First-principles data

According to r2SCAN+rVV10, a surface Si atom (bonded to 3 Si, and to C of the adsorbate; 2.0 Å below the adsorbate-free surface's top heavy atom) beside reacted AlMe2Cl (split into CH3AlBrCl (with Br from the slab, with no bond to the surface) and CH3 (on Si)) on Si(100)-(2×1), with one Br on each dimer atom (coverage 0.85 per nm²) (remark: other products may be lower) has a shortest bond length Si-Si of 2.36 Å, a longest bond length Si-Si of 2.41 Å and a bond length Si-C (to the adsorbate) of 1.87 Å.